diamond cubic Si in Fd-3m, Ge migration by the vacancy mechanism, path: the lowest for long-range travel, on Si's site, paired with a vacancy of Si, charge 0 | DFT-r2SCAN (remark: a rival form or path lies close; this method missed its lab check) | migration barrier at a hydrostatic volumetric strain of -1.5% 0.489 eV | migration barrier at a hydrostatic volumetric strain of +1.5% 0.580 eV | activation energy for migration in the most favorable orientation, (001) biaxial strain of -2% 0.927 eV | activation energy for migration in the most favorable orientation, (001) biaxial strain of +2% 0.791 eV | migration energy at -1% strain under uniaxial stress along [110], most favorable orientation 0.555 eV | migration energy at +1% strain under uniaxial stress along [110], most favorable orientation 0.537 eV
A-La2O3, interstitial Si (Si_i) diffusion, path: the lowest for long-range travel within one plane, charge 0 | DFT-r2SCAN (remark: a rival form or path lies close; not checked against measurements) | migration barrier at a hydrostatic volumetric strain of -1.5% 1.080 eV | migration barrier at a hydrostatic volumetric strain of +1.5% 1.023 eV | hopping barrier for (001) biaxial strain of -2% 0.910 eV | hopping barrier for (001) biaxial strain of +2% 1.068 eV | migration energy at -1% strain under uniaxial stress along [100], most favorable orientation 1.005 eV | migration energy at +1% strain under uniaxial stress along [100], most favorable orientation 1.036 eV
cubic Y2O3 in Ia-3, Si migration by the vacancy mechanism, path: the lowest for long-range travel, on Y's site, paired with a vacancy of Y, charge -2 | DFT-r2SCAN (remark: a rival form or path lies close; not checked against measurements) | migration barrier at a hydrostatic volumetric strain of -1.5% 2.689 eV | migration barrier at a hydrostatic volumetric strain of +1.5% 2.885 eV | activation energy for migration in the most favorable orientation, (001) biaxial strain of -2% 2.557 eV | migration energy at -1% strain under uniaxial stress along [110], most favorable orientation 2.742 eV | migration energy at +1% strain under uniaxial stress along [110], most favorable orientation 2.893 eV
cubic Cu2O in Pn-3m, interstitial Zn (Zn_i) diffusion, path: the lowest for long-range travel, charge 0 | DFT-r2SCAN (remark: a rival form or path lies close; not checked against measurements) | migration barrier at a hydrostatic volumetric strain of -1.5% 0.777 eV | migration barrier at a hydrostatic volumetric strain of +1.5% 0.675 eV | activation energy for migration in the most favorable orientation, (001) biaxial strain of -2% 0.760 eV | activation energy for migration in the most favorable orientation, (001) biaxial strain of +2% 0.717 eV | migration energy at -1% strain under uniaxial stress along [110], most favorable orientation 0.690 eV | migration energy at +1% strain under uniaxial stress along [110], most favorable orientation 0.684 eV
hcp Ru, vacancy-mediated Ag diffusion on the Ru sublattice, path: the lowest for long-range travel | DFT-PBEsol (remark: a rival form or path lies close; this method missed its lab check) | migration barrier at a hydrostatic volumetric strain of -1.5% 2.565 eV | migration barrier at a hydrostatic volumetric strain of +1.5% 2.403 eV | hopping barrier for (001) biaxial strain of -2% 2.630 eV | hopping barrier for (001) biaxial strain of +2% 2.246 eV | migration energy at -1% strain under uniaxial stress along [100], most favorable orientation 2.465 eV | migration energy at +1% strain under uniaxial stress along [100], most favorable orientation 2.411 eV
anatase TiO2 in I41/amd, Na migration by the interstitial mechanism, path: the lowest for long-range travel, charge +1 | DFT-r2SCAN (remark: not checked against measurements) | migration barrier at a hydrostatic volumetric strain of -1.5% 0.580 eV | migration barrier at a hydrostatic volumetric strain of +1.5% 0.469 eV | hopping barrier for (001) biaxial strain of -2% 0.461 eV | hopping barrier for (001) biaxial strain of +2% 0.642 eV | migration energy at -1% strain under uniaxial stress along [100], most favorable orientation 0.481 eV | migration energy at +1% strain under uniaxial stress along [100], most favorable orientation 0.518 eV
C54 TiSi2 in Fddd, interstitial F (F_i) diffusion, path: the lowest for long-range travel along one line | DFT-PBEsol (remark: a rival form or path lies close; not checked against measurements) | migration barrier at a hydrostatic volumetric strain of -1.5% 0.230 eV | migration barrier at a hydrostatic volumetric strain of +1.5% 0.237 eV | hopping barrier for (001) biaxial strain of -2% 0.177 eV | hopping barrier for (001) biaxial strain of +2% 0.284 eV | Em under [100] uniaxial stress at -1% strain 0.189 eV | Em under [100] uniaxial stress at +1% strain 0.279 eV
4H-SiC, interstitial Ca (Ca_i) diffusion, path: the lowest for long-range travel within one plane, charge +2 | DFT-r2SCAN (remark: a rival form or path lies close; not checked against measurements) | migration barrier at a hydrostatic volumetric strain of -1.5% 2.876 eV | migration barrier at a hydrostatic volumetric strain of +1.5% 2.667 eV | hopping barrier for (001) biaxial strain of -2% 2.698 eV | hopping barrier for (001) biaxial strain of +2% 2.843 eV | migration energy at -1% strain under uniaxial stress along [100], most favorable orientation 2.752 eV | migration energy at +1% strain under uniaxial stress along [100], most favorable orientation 2.782 eV
monoclinic Ga2O3, interstitial Fe (Fe_i) diffusion, path: the lowest for long-range travel along one line, charge +2 | DFT-r2SCAN (remark: a rival form or path lies close; the supercell may bias an open shell's anisotropy; not checked against measurements) | migration barrier at a hydrostatic volumetric strain of -1.5% 0.219 eV | migration barrier at a hydrostatic volumetric strain of +1.5% 0.344 eV | hopping barrier for (001) biaxial strain of -2% 0.321 eV | hopping barrier for (001) biaxial strain of +2% 0.270 eV | Em under [100] uniaxial stress at -1% strain 0.350 eV | Em under [100] uniaxial stress at +1% strain 0.214 eV
rock-salt TiC, vacancy-mediated O diffusion on the C sublattice, path: the lowest for long-range travel | DFT-PBEsol (remark: a rival form or path lies close; not checked against measurements) | migration barrier at a hydrostatic volumetric strain of -1.5% 3.359 eV | migration barrier at a hydrostatic volumetric strain of +1.5% 3.108 eV | activation energy for migration in the most favorable orientation, (001) biaxial strain of -2% 3.391 eV | activation energy for migration in the most favorable orientation, (001) biaxial strain of +2% 2.842 eV | migration energy at -1% strain under uniaxial stress along [100], most favorable orientation 3.240 eV | migration energy at +1% strain under uniaxial stress along [100], most favorable orientation 3.156 eV
cubic BN in F-43m, interstitial O (O_i) diffusion, path: the lowest for long-range travel, charge 0 | DFT-r2SCAN (remark: a rival form or path lies close; not checked against measurements) | migration barrier at a hydrostatic volumetric strain of -1.5% 2.218 eV | migration barrier at a hydrostatic volumetric strain of +1.5% 2.120 eV | activation energy for migration in the most favorable orientation, (001) biaxial strain of -2% 2.692 eV | activation energy for migration in the most favorable orientation, (001) biaxial strain of +2% 2.235 eV | migration energy at -1% strain under uniaxial stress along [110], most favorable orientation 2.109 eV | migration energy at +1% strain under uniaxial stress along [110], most favorable orientation 2.075 eV
cubic diamond (C), vacancy-mediated In diffusion on the C sublattice, path: the lowest for long-range travel, charge +1 | DFT-r2SCAN (remark: a rival form or path lies close; this method missed its lab check) | migration barrier at a hydrostatic volumetric strain of -1.5% 11.322 eV | migration barrier at a hydrostatic volumetric strain of +1.5% 10.696 eV | activation energy for migration in the most favorable orientation, (001) biaxial strain of -2% 11.537 eV | activation energy for migration in the most favorable orientation, (001) biaxial strain of +2% 10.031 eV | migration energy at -1% strain under uniaxial stress along [110], most favorable orientation 10.997 eV | migration energy at +1% strain under uniaxial stress along [110], most favorable orientation 10.538 eV